According to r²SCAN+rVV10, a free-standing (100) film of 6 cation layers cut from polar orthorhombic (Pca21) HfO2 (polar axis c, with 2 HF taken up on each face per 25 Å² cell) (remark: not checked against measurements) has a surface energy σ (mean of both faces, relative to the crystal and free HF at 0 K) of -0.8 J/m2, an energy with respect to the bulk monoclinic (P21/c) phase and isolated HF at 0 K of -177.5 meV per cation, an E_rel of the parent crystal (reference: bulk monoclinic P21/c) of 44.8 meV per cation and a [E(slab + n HF) − E(bare slab) − n E(HF)]/n of -2.233 eV. At the HSE06 level, As on O's site in beta-Ga2O3 (space group C2/m) (on the O site with 3 Ga neighbours at a mean 1.91 Å, net spin 1 μB at charge 0 and 0 μB at charge -1) (remark: one charge is never the lowest (negative U); the host also self-traps holes; such energies were too low in their lab check) shows a photon energy of vertical emission on hole capture at charge -1, if radiative of 1.87 eV and a vertical photoionization energy for hole emission from charge state 0 of 3.99 eV. According to r²SCAN+rVV10, the reaction OH(surface) + HF(g) → F(surface) + H2O(g) on hydroxylated m-ZrO2(-111) (4.5 bridging OH nm⁻²) after exchange of 3.0 OH nm⁻² for F (1.33 nm^2 surface supercell) (remark: not checked against measurements) has a mean ΔE_rxn from zero up to this coverage of -0.53 eV and an incremental reaction energy, averaged from 1.5 per nm² up to this coverage of -0.50 eV. According to HSE06, an O vacancy (charge +1; the missing O was bonded to 4 Zn; nearest metals Zn at 1.7 Å, Zn at 1.9 Å, Zn at 2.1 Å, Zn at 2.5 Å and Zn at 3.4 Å) in amorphous Ga-Zn-O with Ga:Zn = 1:5 (remark: not checked against measurements; a learned potential made the glass) has an energy measured from the midpoint of the two neighbouring charge states' energies (never thermodynamically stable if positive) of 0.37 eV.